First-principles data

- layered h-AlN (constrained flat) doped with 8.33 cat.% Si and with C on 8.33% of the anion sites, zero external stress, random alloy modelled by one Al44Si4C4N44 SQS: GGA-PBEsol (remark: not checked against measurements) relative energy (wurtzite phase = 0) 234.9 meV per formula unit
- vacancy-compensated Al-doped rocksalt Zn0.67Mg0.33O (Al on 4.17% and vacancies on 2.08% of all cation sites), zero external stress, random alloy modelled by one Zn29Mg16Al2O48 SQS: GGA-PBEsol (remark: the same calculation in r2SCAN+rVV10 missed its lab check) relative energy (wurtzite phase = 0) 38.8 meV per formula unit
- rock salt-type Al0.67Sc0.33N:Ca,Ti (4.17% Ca, 4.17% Ti, relative to all cations), zero external stress, random alloy modelled by one Al28Sc16Ti2Ca2N48 SQS: GGA-PBEsol (remark: the same calculation in r2SCAN+rVV10 missed its lab check) relative energy (wurtzite phase = 0) 17.5 meV per formula unit
- layered h-Al0.67Sc0.33N (constrained flat) doped with 4.17 cat.% Si and with C on 4.17% of the anion sites, zero external stress, random alloy modelled by one Al30Sc16Si2C2N46 SQS: GGA-PBEsol (remark: not checked against measurements) relative energy (wurtzite phase = 0) 74.4 meV per formula unit
- Y:AlN (layered hexagonal, held planar, 16.7 cat.% Y, full dopant columns along [0001]), Al40Y8N48 supercell, zero stress: GGA-PBEsol (remark: not checked against measurements) relative energy (wurtzite phase = 0) 252.4 meV per formula unit
- Be-Sn codoped zincblende GaN with 12.5% and 12.5% of the cations replaced, respectively, zero external stress, random alloy modelled by one Ga36Be6Sn6N48 SQS: r2SCAN+rVV10 (remark: not checked against measurements) relative energy (wurtzite phase = 0) -14.8 meV per formula unit
- B3 (zinc blende) Zn0.67Mg0.33O containing 4.17 at.% substitutional Li (cation-site basis) and 2.08% compensating V_O (O-site basis), zero external stress, random alloy modelled by one Zn30Mg16Li2O47 SQS: r²SCAN (remark: not checked against measurements) relative energy (wurtzite phase = 0) 33.8 meV per formula unit
- zinc blende AlN with Mg on 12.5% of the cation sites and Ge on 12.5% of the cation sites, stress-free, one quasi-random Al36Mg6Ge6N48 cell: GGA-PBEsol (remark: not checked against measurements) relative energy (wurtzite phase = 0) 10.4 meV per formula unit
- zinc blende AlN with Mg on 8.33% of the cation sites and V on 4.17% of the cation sites, stress-free, one quasi-random Al42Mg4V2N48 cell: GGA-PBEsol (remark: not checked against measurements) relative energy (wurtzite phase = 0) 84.6 meV per formula unit
- Be/Ge co-substituted AlN in the layered hexagonal phase, kept flat, with cation-site fractions of 12.5% and 12.5%, respectively, zero external stress, random alloy modelled by one Al36Be6Ge6N48 SQS: HSE06 on r2SCAN+rVV10 geometries (remark: not checked against measurements) relative energy (wurtzite phase = 0) 289.5 meV per formula unit